Computed values

La₄Ti₅Te₃O₂₄(101̄) (P1) / DFT-r2SCAN (remark: may be polar) / specific surface energy: 0.82 J/m²
AgCd₇(101̄2) (P6̄m2) / DFT-PBEsol / specific surface energy: 0.66 J/m²
β-VTeO₄(100) (P2₁/c) / DFT-r2SCAN / specific surface energy: 0.35 J/m²
Ag6ZnIn2 (P42/mnm), (201) surface / DFT-r2SCAN / specific surface energy: 0.81 J/m²